{"formula": "GdSI", "sg": "No. 59", "xc": "r2SCAN+rVV10", "E_exfol [meV/Å²]": 11.4}
{"formula": "Li2Ca3Rh7", "sg": "No. 166", "xc": "r2SCAN", "remark": "the magnetic order is undecided", "site magnetic moment (max.) [μ_B]": 0.27, "volume magnetization μ0M [T]": 0.00, "absolute DOS spin polarization at EF [%]": 0.0, "E(lowest non-FM order) − E(FM) [meV per magnetic atom]": -1}
{"formula": "CsKI2", "sg": "No. 225", "xc": "r2SCAN+rVV10", "calculated lowest direct bandgap [eV]": 4.45}
{"formula": "ThTeF2", "sg": "P21/m", "xc": "HSE06", "calculated lowest direct bandgap [eV]": 2.43}